hybrid DFT (HSE06) gives Ag replacing Sn in rutile stannic oxide (P42/mnm) (charge 0, spin 1/2, about C2h symmetry, nucleus: Sn with 6 O at 2.02 to 2.07 Å, 3.21 Å from the atom with the most spin, mean of 2 alike) (remark: the isotropic part lacks core polarization) a principal ¹¹⁹Sn hyperfine coupling constant of smallest magnitude of 161 MHz, an intermediate-magnitude principal value of the ¹¹⁹Sn hyperfine tensor of 170 MHz and a largest-magnitude principal value of the ¹¹⁹Sn hyperfine tensor of 172 MHz.
r2SCAN+rVV10 gives the band of the Si-H stretch of SiH bonded to Ge and two Si (one mode per cell) at the reacting site after the step H* + H* → H2(g) (at two bonded surface atoms (Si-H and Ge-H)) on Si(110) with a chemisorbed hydrogen overlayer (in-plane cell area of 1.3 nm²) (remark: not checked against measurements; the product may have lower forms) an IR band intensity per simulation cell (electric field along the surface normal) of 10 km/mol.
RPBE//r2SCAN+rVV10 gives the etch step (*O)Si(OH)3 + H2O(g) + H2O(g) → *OH + H2O(g) + Si(OH)4(g) (H2O breaking the last Si-O back bond, with a second H2O as the proton's relay; once the site has reacted with 2 H2O) on a-SiO2 with a free-OH surface coverage of 1.4 groups/nm² (initial d(Si-O) = 1.62, 1.63, 1.63, 1.64 Å at the reacting Si, 1.64 Å bond broken, cell area 1.45 nm²) (remark: r2SCAN+rVV10 missed its lab check on barriers; a higher saddle may lie on the way; one patch of a glass that a learned potential made; one site of one small amorphous model; the barrier may be largely the molecule's release from another site; the surface is metastable, as it has a lower form) an energy barrier from the adsorbed reactants to the transition state of 2.05 eV, a transition state energy ETS referenced to the free reactants of 0.84 eV, an energy barrier for the back reaction from the adsorbed product complex of 1.10 eV and an overall energy barrier (largest increase from any state to a subsequent one, including desorption) of 2.05 eV.
DFT-LDA predicts that Be-Hf co-doped wurtzite GaN with 25% Be and 25% Hf on the cation sites (unstressed, one Ga24Be12Hf12N48 SQS, uniform polarity inversion across the flat-layer hexagonal state) (remark: the same calculation in r2SCAN+rVV10 missed its lab check; real films switch at far lower fields) has an intrinsic coercive field for forward switching, from the steepest slope of the energy path of 23.9 MV/cm and an intrinsic Ec from the steepest slope of the path (backward) of 20.0 MV/cm.